{"compound": "SiGeO4", "space_group": "Cmmm", "system": "+3% uniaxial strain along [001], other dimensions held", "method": "GGA-PBE", "strain energy per atom [meV per atom]": 13.04, "uniaxial stress (+ tensile, − compressive) [GPa]": 15.63}